According to RPBE, Nb in hcp Ru at the symmetric tilt grain boundary with boundary plane (11-21) and rotation axis [1-100] (solute concentration at the boundary of 1 atom/0.84 nm²) (remark: only its sign in r2SCAN was checked against measurements) has a change in Griffith work of interfacial separation per solute atom (Rice-Wang, negative if embrittling), solute at the energetically preferred site on either fracture surface of -0.26 eV.